Calculated properties

dwornikite (NiSO4·H2O) by HSE06 hybrid DFT => calculated bandgap 5.66 eV
KTlCr2O8 in P-3 by r2SCAN meta-GGA => CBM effective mass 2.40 m₀
orthorhombic La6Ga2Bi in Immm, orthorhombic by r2SCAN meta-GGA => partial DOS of La 5d states at EF per eV and La atom 0.86, partial DOS of La 4f states at EF per eV and La atom 0.075, partial DOS of Ga 4s states at EF per eV and Ga atom 0.014, partial DOS of Ga 4p states at EF per eV and Ga atom 0.31, partial DOS of Bi 6s states at EF per eV and Bi atom 0.009, partial DOS of Bi 6p states at EF per eV and Bi atom 0.083
monoclinic MnF2·2H2O in C2/m, monoclinic by r²SCAN+U+rVV10 => Vzz(F) -2.52 ×10²¹ V/m², electric field gradient asymmetry η at the fluorine nucleus 0.88
monoclinic RbAu(N3)4 in C2/c, monoclinic by r²SCAN with spin–orbit coupling => valence-band spin splitting 0.00 meV, valence-band linear Rashba/Dresselhaus spin-splitting coefficient 0.00 eV Å, spin splitting ΔCB 0.00 meV, SOC-induced spin-splitting parameter α (conduction band) 0.00 eV Å
CrCl3 in C2/m by r²SCAN+U+rVV10 => dE_g/dP -4.2 meV/GPa, calculated band-gap deformation potential dE_g/d ln V 0.09 eV, calculated dE_g^dir/d ln V 1.20 eV, logarithmic derivative of the magnetic moment with respect to volume 0.08, inverse volume compressibility 20.7 GPa
monoclinic Li3Sr2PaSe6 in C2/m, monoclinic by r²SCAN+rVV10 => hole mass 13° off [10−1] 0.50 m₀, effective mass of holes in the b direction 1.7 m₀, hole mass 9° off [101] 2.3 m₀
6H-perovskite Ba3YRu2O9 by r2SCAN meta-GGA => CBM effective mass 9.50 m₀
Hf2Ti3Sn in Fmmm by r2SCAN meta-GGA => partial DOS of Hf 5d states at EF per eV and Hf atom 0.54, partial DOS of Ti 3d states at EF per eV and Ti atom 0.69, partial DOS of Sn 5s states at EF per eV and Sn atom 0.029, partial DOS of Sn 5p states at EF per eV and Sn atom 0.15
tetragonal SrPdGaGe2 in I-4m2, tetragonal by r2SCAN meta-GGA => 4d orbital population per Pd atom (occupied states) 9.4, DOS-weighted average of E − EF over occupied Pd 4d states -3.31 eV, 4s orbital population per Ga atom (occupied states) 1.1, DOS-weighted average of E − EF over occupied Ga 4s states -7.07 eV, 4p orbital population per Ga atom (occupied states) 2.2, DOS-weighted average of E − EF over occupied Ga 4p states -4.40 eV
orthorhombic Sc2CoSi2 in Pbam, orthorhombic by r2SCAN meta-GGA => mean Bader basin volume V_Bader of Sc 11.1 Å³, mean Bader basin volume V_Bader of Co 17.5 Å³, mean Bader basin volume V_Bader of Si 19.6 Å³
monoclinic Hf2V2O8(SO4) in Cc, monoclinic by r2SCAN meta-GGA => bandgap (r2SCAN, SOC not included) 3.46 eV
rhombohedral LaNi2RhGa4 in R-3m, rhombohedral by r2SCAN meta-GGA => bulk modulus K 111 GPa
tetragonal YPd6Al in P4/mmm, tetragonal by r2SCAN meta-GGA => 4d orbital population per Y atom (occupied states) 2.0, DOS-weighted average of E − EF over occupied Y 4d states -2.60 eV, 4d orbital population per Pd atom (occupied states) 9.3, DOS-weighted average of E − EF over occupied Pd 4d states -2.65 eV, 3p orbital population per Al atom (occupied states) 1.8, DOS-weighted average of E − EF over occupied Al 3p states -3.95 eV
orthorhombic URe2 in Cmcm, orthorhombic by r2SCAN meta-GGA => smallest rhenium–rhenium separation d_min 2.55 Å, nearest-neighbour U–Re distance 2.94 Å
monoclinic Y2NiPdO6 in P21/c, monoclinic by HSE06 hybrid DFT => calculated bandgap 2.91 eV
monoclinic Ca3Co4Ga2 in C2/m, monoclinic by r2SCAN meta-GGA => mean Bader basin volume V_Bader of Ca 14.9 Å³, mean Bader basin volume V_Bader of Co 20.4 Å³, mean Bader basin volume V_Bader of Ga 21.9 Å³
tetragonal Fe2Ni9Al in P4/mmm, tetragonal by r2SCAN meta-GGA => local magnetic moment on Fe 3.20 μ_B, local magnetic moment on Al -0.04 μ_B
orthorhombic NbV2Si in Cmcm, orthorhombic by r2SCAN meta-GGA => maximum ρλ over the transport axes 18.0 ×10⁻¹⁶ Ω m²
tetragonal Ba3PbBr4F4 in P4mm, tetragonal by r²SCAN+rVV10 => mean Bader basin volume V_Bader of Ba 24.1 Å³, mean Bader basin volume V_Bader of Pb 22.3 Å³, mean Bader basin volume V_Bader of Br 34.9 Å³, mean Bader basin volume V_Bader of F 13.9 Å³
monoclinic Y5Pt in C2/m, monoclinic by r2SCAN meta-GGA => mean Bader basin volume V_Bader of Y 27.8 Å³, mean Bader basin volume V_Bader of Pt 37.6 Å³
trigonal YAl2Si2 in P-3m1, trigonal by r2SCAN meta-GGA => reflectance (λ = 450 nm) 47 %, reflectance (λ = 550 nm) 46 %, reflectance (λ = 633 nm) 44 %, reflectance (λ = 650 nm) 45 %
Sc3MgS in Pm-3m by r2SCAN meta-GGA => nearest-neighbour Sc–S distance 2.44 Å, nearest-neighbour Sc–Mg distance 3.44 Å
orthorhombic LiBiHfS4 in Imma, orthorhombic by r²SCAN shifted to the HSE06 gap => n (E ∥ a, λ = 589 nm) 3.10, real part of the refractive index for E ∥ b at 589 nm 2.95, nc(589 nm) 3.07